DFT results

With r²SCAN+rVV10, we obtain for BaPtSbH (space group #156) a net moment of 0.00 μB per atom.
With r²SCAN, we obtain for Tl2Tc3Se6 (space group #15) a net moment of 0.00 μB per atom.
With r²SCAN, we obtain for NiIn2 (space group #123) a net moment of 0.00 μB per atom.
Calculations on RhTeCl (space group #12) with r²SCAN+rVV10 yield a net moment of 0.00 μB per atom.